| formula | case | functional | remark | result |
|---|---|---|---|---|
| clean InP(110) | etch step ClF3(g) → ClF2 (on 2 In) + F (on 1 P) (ClF3 breaking its Cl-F bond), 1.47 nm² cell | HSE06-D3(BJ)//r²SCAN+rVV10 | not checked against measurements | reaction energy (from the separated reactants to the product) -4.76 eV |
| cubic Y₂O₃ | oxygen–aluminum defect pair (Oᵢ–Al_Y), charge -2, C1 symmetry, local vibrational mode: the 4th highest of 5 | r2SCAN | its lab check passed, but had no case like this; may lie within the host's longitudinal optical band | harmonic wavenumber 654 cm-1; harmonic wavenumber (¹⁸O in place of ¹⁶O at an O 1.83 Å from the defect's Al) 646 cm-1 |